{"compound": "Nb3WO8", "space_group": "Cmmm", "system": "at 9 GPa", "method": "rSCAN", "electronic DOS in a window of about ±0.4 eV centered on the Fermi energy [states/eV per atom]": 0.404}
{"compound": "ZrCo6Ge3Si3", "space_group": "P-6m2", "system": "+1.6% uniaxial strain along [1-100]", "method": "r²SCAN", "electronic DOS in a window of about ±0.4 eV centered on the Fermi energy [states/eV per atom]": 0.566, "strain energy [meV per atom]": 2.788, "uniaxial normal stress (compression negative) [GPa]": 4.587}
{"compound": "RuRhAl2 intermetallic", "space_group": "P2/m", "system": "P2/m order", "method": "LDA", "electronic DOS in a window of about ±0.4 eV centered on the Fermi energy [states/eV per atom]": 0.365}
{"compound": "Hf3Mo3C2N4", "space_group": "P3m1", "system": "+1.5% biaxial strain in the (11-20) plane", "method": "LDA", "electronic DOS in a window of about ±0.4 eV centered on the Fermi energy [states/eV per atom]": 0.409, "strain energy [meV per atom]": 9.887, "⟨σ∥⟩ (tension positive) [GPa]": 9.763}
{"compound": "PdNi9Al2", "space_group": "P4/mmm", "system": "-3% biaxial strain in the (001) plane", "method": "LDA", "electronic DOS in a window of about ±0.4 eV centered on the Fermi energy [states/eV per atom]": 1.174, "degree of spin polarisation around EF [%]": -25.28, "maximum spin magnetic moment on a single atom [μB]": 0.371}
{"compound": "TaWMoAs3", "space_group": "P-6m2", "system": "on the lattice of TaWMoP3", "method": "PBE", "electronic DOS in a window of about ±0.4 eV centered on the Fermi energy [states/eV per atom]": 0.402}
{"compound": "Pt2AgCuAl12 intermetallic", "space_group": "P3m1", "system": "at 20 GPa", "method": "PBEsol", "electronic DOS in a window of about ±0.4 eV centered on the Fermi energy [states/eV per atom]": 0.323}
{"compound": "NbW3Te8 (niobium tungsten telluride)", "space_group": "Pm", "method": "r²SCAN", "electronic DOS in a window of about ±0.4 eV centered on the Fermi energy [states/eV per atom]": 0.314}